Calculated properties

| crystal | symmetry | method | computed band gap [eV] |
|---|---|---|---|
| orthorhombic Be1 O3 Sr2 | Cmce | r2SCAN+rVV10 | 4.51 |